Zr6IrSb2 (space group P31m, trigonal), neutral antimony-on-zirconium antisite (14-fold site), 27-atom supercell, elemental reference states | DFT (PBEsol) | defect formation energy 0.73 eV
Ta11Nb (space group Cmmm, orthorhombic) | rev-vdW-DF2 | density of states within about 0.4 eV of the Fermi level 1.342 states/eV per atom